According to r²SCAN, SnPd2La2 (space group No. 127) has a net magnetization of 0.00 μ_B/atom.
At the PBE level, TlCsSe2 (space group No. 15) shows a net magnetization of 0.00 μ_B/atom.
According to r2SCAN+rVV10, Ag2Tl2TeS (space group No. 6) has a net magnetization of 0.00 μ_B/atom.
According to PBEsol, K2CuHgI5 (space group Fmm2) has a net magnetization of 0.00 μ_B/atom.
At the r2SCAN+rVV10 level, TiCl3 (space group Immm) shows a net magnetization of 0.25 μ_B/atom.
According to r²SCAN, CdBaSi (space group No. 194) has a net magnetization of 0.00 μ_B/atom.
At the r2SCAN+rVV10 level, Rb3Pd2Sc3Se10 (space group Cm) shows a net magnetization of 0.00 μ_B/atom.
According to r²SCAN, InAgSeS (space group No. 24) has a net magnetization of 0.00 μ_B/atom.
At the r²SCAN level, CrNiRh (space group Cmcm) shows a net magnetization of 0.00 μ_B/atom.
At the PBE level, LaCuS2 (space group Pnma) shows a net magnetization of 0.00 μ_B/atom.
At the r2SCAN+rVV10 level, Cu3CsTe2 (space group No. 12) shows a net magnetization of 0.00 μ_B/atom.
According to r²SCAN, CuK7F9 (space group No. 12) has a net magnetization of 0.00 μ_B/atom.
According to r²SCAN, Pt2PdK2Se4 (space group No. 69) has a net magnetization of 0.00 μ_B/atom.
According to r2SCAN+U+rVV10, cobaltkieserite (CoSO4·H2O) has a net magnetization of 0.00 μ_B/atom.
According to r²SCAN, NaPaO3 (space group Im-3) has a net magnetization of 0.00 μ_B/atom.
According to r²SCAN, ZnCuNaTe2 (space group No. 156) has a net magnetization of 0.00 μ_B/atom.